Simulation summary

amorphous InGaZnO4, O atom (of a hydroxyl; neighbours Zn at 1.92 Å (which has 3 O), Zn at 2.15 Å (5 O), In at 2.18 Å (7 O); H at 0.989 Å; 0.99 Å from the defect) at interstitial H (charge -1; as a hydroxyl; nearest metals Zn at 2.5 Å, Zn at 2.6 Å, In at 2.6 Å, In at 2.8 Å and Ga at 2.9 Å)
functional: LAK on r2SCAN geometries
remark: such values missed their lab check; a learned potential made the glass; metals trap two of the electrons, and in HSE06 such forms are almost never as stable as charge +1; includes a lasting rearrangement of the glass; the sign means little, as η is near 1
C_Q (e²qQ/h) of ¹⁷O: 5.26 MHz
EFG asymmetry parameter η: 0.92

Si0.5Ge0.5(100)-(2×1), with one H on each dimer atom, N atom (in C5H9N2, which has no bond to the surface; bonded to 3 C; one of 2 alike) of reacted 1,3-dimethylimidazol-2-ylidene (turned into C5H9N2 (with H from the slab, with no bond to the surface)), coverage 0.82 per nm²
functional: r2SCAN on r2SCAN+rVV10 geometries
remark: one random arrangement of the alloy; other products may be lower
initial-state Bader charge of N (no core hole): -1.32 e

Ir(111), with a quarter layer of O in fcc hollows (2×2), I atom (in HfI3; bonded to Hf, and to Ir of the surface; one of 2 alike) of reacted HfI4 (split into HfI3 (on Ir and O) and I (on Ir)), coverage 0.98 per nm²
functional: PBEsol ΔSCF on r2SCAN+rVV10 geometries
remark: not checked against measurements; other products may be lower
I 3d5/2 BE shift (after adding the work function of the surface without adsorbates, reference: I attached to Hf in HfI4 vapor): -1.44 eV

W(110) surface reaction step WCl6(s) + AlH2(s) → WCl5(s) + AlH2Cl(s), with (s) denoting an adsorbed surface species
functional: r2SCAN+rVV10//rev-vdW-DF2
remark: this method puts whole depositions too far uphill
reaction energy at infinite separation of the adsorbed species: -4.16 eV

alpha-quartz SiO2, substitutional B on the Si site adjacent to substitutional Ga on the Si site, spin-1/2 center with charge -1 and roughly C1 symmetry
functional: PBEsol on HSE06 geometries
spin population summed over all B atoms: -0.01 electrons
spin population summed over all Ga atoms: 0.00 electrons
spin population summed over all O atoms: 1.01 electrons
spin population summed over all Si atoms: 0.00 electrons

amorphous InGaZnO_x (In/Ga/Zn molar ratio 2/1/1), O atom (bonded to 3 In and 1 Zn at 1.96 to 2.31 Å), quenched, defect-free, sample ID 6
functional: LAK on r2SCAN geometries
remark: such values missed their lab check; a learned potential made the glass
C_Q (e²qQ/h) of ¹⁷O: 0.82 MHz

Pb substituting for Cu at the Σ5 (310)[001] symmetric tilt grain boundary in fcc Cu, one Pb atom per 0.20 nm² of boundary, pulled along its normal at 0 K with the lateral lattice held, 40-site bicrystal 3.6 Å across at its narrowest with boundaries 12 Å apart, strain counted from the clean bicrystal's length, tension positive
functional: DFT (r2SCAN)
remark: not fully relaxed
σn at ε = 21%: 7.9 GPa

reaction Ru(cymene)(chd)* + O* → Ru(cymene)* + cyclo[CH(O)CH2CH2CHCHCH]* on Ru(10-15), chd: 1,3-cyclohexadiene, cymene: p-cymene
functional: rev-vdW-DF2
remark: this method missed its lab check; the barrier may be far too high, as the path may not begin at the reactant's lowest pose
reaction barrier referenced to the separately adsorbed reactants: 2.91 eV

the reaction TiCpCl2* → TiCl2* + (Cp)* on Si-terminated C49-TiSi2(021) (axes a < c < b)
functional: harmonic transition-state theory on rev-vdW-DF2
remark: this method missed its lab check on barriers; the surface itself rearranges; a much lower path may exist; DFT didn't follow the whole path
decadic logarithm of the forward rate coefficient in s⁻¹ at 200 °C: -5.5
decadic logarithm of the forward rate coefficient in s⁻¹ at 300 °C: -2.2
decadic logarithm of the forward rate coefficient in s⁻¹ at 400 °C: 0.2

Pt_Rh in RhAl(110) (Al/Rh-terminated, site depth 2.3 Å)
functional: r2SCAN+rVV10 on rescaled rev-vdW-DF2 geometries
remark: the same calculation in rev-vdW-DF2 missed its lab check on pure metals
substitutional energy of Pt at the Rh site (μ_Pt and μ_Rh from the pure solids): 0.10 eV
impurity segregation energy, E(this site) − E(same site type 4.3 Å deep): -0.21 eV

interstitial B at the coincidence interface of RuAl(110) with Si-terminated 3C-SiC(111), Γ = 1/1.64 atoms/nm², 13:20 interface supercell, twisted by 16.1°, SiC lattice strained 0.8% and -1.3%
functional: DFT (r2SCAN)
remark: this method missed its lab check; an idealized interface, with no sites tried inside the SiC; the host has moments that may be an artifact; a lower, rearranged form isn't counted
Rice-Wang change in work of separation per solute atom, solute on the RuAl fracture surface (negative if embrittling): 0.28 eV
W_sep(segregated) − W_sep(clean) per unit area, solute on the RuAl fracture surface: 0.03 J/m²

interstitial Al in amorphous SiO2, charge state 0, averaged over cells
functional: DD-PBE0 on r2SCAN geometries
remark: not checked against measurements; a learned potential made the glass; a lower path may be missing; charge or spin leaves the guest in some cells
diffusion barrier for 10 Å of travel starting at the global-minimum site: 2.84 eV